When UNSe (space group P4/nmm) is calculated with DFT (r2SCAN), the sizes of spin moments (with spin-orbit coupling, U) is 0.89 μB, the sizes of spin moments (with spin-orbit coupling, Se) is 0.14 μB and the net spin moment (with spin-orbit coupling) is 0.85 μB per formula unit.
When TlCeSe₂ (space group R3̄m) is calculated with r2SCAN+rVV10, the sizes of spin moments (with spin-orbit coupling, Ce) is 1.00 μB.
When Na2NpTe3 (space group C2/m) is calculated with r2SCAN+rVV10, the sizes of spin moments (with spin-orbit coupling, Np) is 3.09 μB.
We ran r2SCAN+U on RbBiCu2F8 (space group I422) and found that its sizes of spin moments (with spin-orbit coupling, Cu) is 0.78 μB.
When La4FeSb2S10 (space group Pbcm) is calculated with DFT (r2SCAN), the sizes of spin moments (with spin-orbit coupling, Fe) is 3.19 μB.
We ran DFT (r2SCAN) on Cs₂K₃PuO₆ (space group C2/m) and found that its sizes of spin moments (with spin-orbit coupling, Pu) is 1.10 μB and its net spin moment (with spin-orbit coupling) is 0.96 μB per formula unit.
When Tl₂CdCoF₆ (space group P2/m) is calculated with r2SCAN+U, the sizes of spin moments (with spin-orbit coupling, Co) is 2.63 μB.
When Cs2Bi(CO3)2 (space group C2/m) is calculated with DFT (r2SCAN), the sizes of spin moments (with spin-orbit coupling, Bi) is 0.17 μB.
When CaMnIrSi₂ (space group I4̄m2) is calculated with DFT (r2SCAN), the sizes of spin moments (with spin-orbit coupling, Mn) is 2.94 μB and the net spin moment (with spin-orbit coupling) is 2.70 μB per formula unit.
When Ca₂SnVO₆ (space group P2₁/c) is calculated with r2SCAN+U, the sizes of spin moments (with spin-orbit coupling, V) is 0.80 μB and the net spin moment (with spin-orbit coupling) is 1.00 μB per formula unit.
When Sr3Fe2TeO9 (space group P-3c1) is calculated with r2SCAN+U, the sizes of spin moments (with spin-orbit coupling, Fe) is 3.84 μB.
We ran DFT (r2SCAN) on CoIrPd (space group I4mm) and found that its sizes of spin moments (with spin-orbit coupling, Co) is 2.22 μB, its sizes of spin moments (with spin-orbit coupling, Ir) is 0.71 μB, its sizes of spin moments (with spin-orbit coupling, Pd) is 0.35 μB and its net spin moment (with spin-orbit coupling) is 3.19 μB per formula unit.